DFT results

[r2SCAN+U] CaLaV2O6 (space group P21): density = 5.45 g/cm³, energy above competing phases = -6 meV/atom
[r2SCAN meta-GGA] SrRh2As2 (space group I4/mmm): density = 7.39 g/cm³, cohesive energy = 4.57 eV/atom, states at Fermi level = 0.63 per eV per atom
[r2SCAN meta-GGA] Cs2TiTe3O12 (space group R-3m): computed band gap = 2.32 eV
[a learned potential, which relaxed it where DFT didn't] orthorhombic CsBa2SiO6 (space group Ibam, no. 72): volume, as a learned potential alone relaxes it = 17.12 Å³ per atom, formation energy, as a learned potential alone relaxes it = -2.500 eV per atom, energy above rivals, as a learned potential alone relaxes it = 175 meV per atom
[r2SCAN meta-GGA] rhombohedral KLu(SeO4)2 (space group R-3, no. 148): shear modulus = 17.1 GPa, Young's modulus = 39 GPa
[r2SCAN+rVV10] FeVF8 (space group P21): volume = 13.3 Å³ per atom
[DFT (PBE)] LuScAl2O6 (space group Pmc21): computed least direct gap = 4.56 eV
[DFT (PBE)] cubic MoN (space group Pm-3m, no. 221): net magnetic moment = 0.00 μB per atom
[r2SCAN+rVV10] Pb2CdO2Br2 (space group Cmc21): density = 7.10 g/cm³, energy above competing phases = 18 meV/atom, cohesive energy = 3.57 eV/atom
[r2SCAN+U] monoclinic CaV2O4 (space group P21/c, no. 14): net magnetic moment = 0.00 μB per atom
[r2SCAN meta-GGA] monoclinic Ni3Bi2S2 (space group C2/m, no. 12): net magnetic moment = 0.00 μB per atom
[r2SCAN meta-GGA] cubic PuFe4P12 (space group Im-3, no. 204): density = 5.99 g/cm³, cohesive energy = 4.24 eV/atom, states at Fermi level = 0.074 per eV per atom